Simulation summary

Q: What does derived from G0W0 from r2SCAN give for InS (space group R3m) (start: r²SCAN)?
A: The calculated absolute offset of the G₀W₀ energy gap Eg from 2.3 eV is 0.47 eV.

Task: estimate the derived from G0W0 from r2SCAN result for Na2LiSb (space group #194) (start: r²SCAN).
Answer: calculated absolute offset of the G₀W₀ energy gap Eg from 2.3 eV 0.47 eV

Task: estimate the derived from G0W0 from r2SCAN result for CsLuZnTe3 (space group Cmcm) (start: r²SCAN).
Answer: calculated absolute offset of the G₀W₀ energy gap Eg from 2.3 eV 0.35 eV

Q: What does derived from G0W0 from r2SCAN give for LuCdCI (space group #164) (start: r²SCAN)?
A: The calculated absolute offset of the G₀W₀ energy gap Eg from 2.3 eV is 0.17 eV.